Computed values

TaMo (Pm-3m, cubic), +1.5% (111) biaxial strain, out-of-plane dimension fixed by EAM (force field) (remark: without LO-TO splitting) => highest optical phonon frequency at Γ 171 cm⁻¹